Computed values

- a-InGaZnO4 (cooling rate 3 K/ps), Zn atom (bonded to 4 O at 1.91 to 2.04 Å), pristine, quenched model 2: LAK on r²SCAN geometries (remark: such values missed their lab check; a learned potential made the glass) ⁶⁷Zn C_Q 18.9 MHz